{"formula": "Ru7Ir", "sg": "P-6m2", "xc": "vdW-DF2", "density of states within about 0.2 eV of the Fermi level [states/eV per atom]": 0.951}
{"formula": "HfMo2SiC4", "sg": "P3m1", "xc": "DFT-HSE06", "lowest optical phonon at the zone centre (negative if imaginary) [cm⁻¹]": 70.84}
{"formula": "Ba2Sn3O8", "sg": "C2/m", "case": "+0.75% biaxial strain in the (001) plane", "xc": "DFT-PBEsol", "energy relative to the unstrained cell [meV/atom]": 0.699, "mean in-plane stress, positive in tension [GPa]": 0.922}
{"formula": "trigonal NbV2SiC4", "sg": "P3m1, trigonal", "xc": "DFT-PBEsol", "lowest optical phonon at the zone centre (negative if imaginary) [cm⁻¹]": 84.61}
{"formula": "rhombohedral ordered Sc0.5Al0.5N", "sg": "R-3m, rhombohedral", "xc": "DFT-r2SCAN", "lowest optical phonon at the zone centre (negative if imaginary) [cm⁻¹]": 223.6, "mean lattice thermal conductivity at 300 K [W/(m K)]": 27.29, "lattice thermal conductivity across the c axis at 300 K [W/(m K)]": 26.84, "lattice thermal conductivity along the c axis at 300 K [W/(m K)]": 28.18, "mean lattice thermal conductivity at 300 K with a single isotope of each element [W/(m K)]": 27.29}
{"formula": "CsBrCl2", "sg": "R-3m", "xc": "PET-MAD-S 1.6 (machine-learned potential)", "elastic constant C44 [GPa]": 4.39, "Poisson's ratio (Hill average)": 0.270, "longitudinal speed of sound in a polycrystal [km/s]": 2.439, "transverse speed of sound in a polycrystal [km/s]": 1.368, "elastic Debye temperature [K]": 140.6}
{"formula": "SrPtGe3", "sg": "Fmm2", "xc": "DFT-PBEsol", "density of states within about 0.4 eV of the Fermi level [states/eV per atom]": 0.315, "highest zone-centre vibration of the computed cell [cm⁻¹]": 246.3}
{"formula": "monoclinic Mg2RuInGa2", "sg": "C2/m, monoclinic", "xc": "DFT-PBEsol", "remark": "doubtful: the cell and its end members may not have kept one structure", "energy of mixing from Mg2RuGa3 and Mg2RuIn3 in the R-3m structure [meV/atom]": 20.61}
{"formula": "tetragonal gold(I) fluoride", "sg": "I4/mmm, tetragonal", "xc": "DFT (LDA)", "volume [Å³/atom]": 14.5}
{"formula": "rhombohedral In2Al5As4P3", "sg": "R3m, rhombohedral", "xc": "PET-OMat-S (machine-learned potential)", "bulk modulus [GPa]": 66}
{"formula": "CaAl2SnO6", "sg": "R3", "xc": "r²SCAN+D3(BJ)", "calculated smallest direct gap [eV]": 3.438}
{"formula": "monoclinic Rb2Cs2ThO4", "sg": "C2/m, monoclinic", "xc": "DFT-PBEsol", "volume [Å³/atom]": 24.2}